Computed values

reconstructed a-SiO2 surface with OH, further modified with 5.5 HF per nm², recoil ejection of SiF3 from the surface, 23.74 eV center-of-mass recoil of SiF3 along the outward normal, with its Si atom 1.77 Å below the highest atom and 2 Si-O bonds to the substrate, cell area 1.45 nm², T = 0 K, one trajectory | r²SCAN molecular dynamics (remark: a learned potential made the glass) | instantaneous restoring force experienced by the SiF3 moiety at time 7.34 fs: 6.97 eV/Å | instantaneous restoring force experienced by the SiF3 moiety at time 14.55 fs: 7.40 eV/Å | instantaneous restoring force experienced by the SiF3 moiety at time 22.77 fs: 6.48 eV/Å | instantaneous restoring force experienced by the SiF3 moiety at time 32.82 fs: 5.85 eV/Å | instantaneous restoring force experienced by the SiF3 moiety at time 42.44 fs: 5.30 eV/Å | instantaneous restoring force experienced by the SiF3 moiety at time 55.77 fs: 4.20 eV/Å